Crystal & Space group & System & Theory & Typical Nb–Nb NN distance [Å] & Typical distance d(Nb–Al) to the closest Al atom [Å] & Typical Al–Al NN distance [Å] \\
\hline
Al & Fm-3m & randomly placed Nb atoms on Al sites, defect-to-lattice-site ratio 5.8:100 & PBEsol & 3.51 & 2.78 & 2.80 \\